Q: What does RPBE give for one adsorbed Cu atom at a B-type step (triangular microfacet) of Cu(111) with an alternating Cu–W step edge (remark: the same calculation in r2SCAN+rVV10 missed its lab check on barriers; the adatom is partly embedded, or the surface buckles under it; the added element's arrangement is assumed)?
A: The hopping barrier along the step's foot is 0.494 eV.

Task: estimate the PBEsol result for a lone aluminum adatom at an A step on Al(111) whose edge has manganese in every second site (remark: the same calculation in r2SCAN+rVV10 missed its lab check on barriers; the adatom is partly embedded, or the surface buckles under it; the added element's arrangement is assumed).
Answer: hopping barrier along the step's foot 0.741 eV

Q: What does r2SCAN+rVV10 give for a lone rhodium adatom at an A step on Rh(111) whose edge has ruthenium in every second site (remark: this method missed its lab check on barriers; the program warned about an electronic state; the slab's magnetism may be an artefact; the added element's arrangement is assumed)?
A: The hopping barrier along the step's foot is 0.828 eV.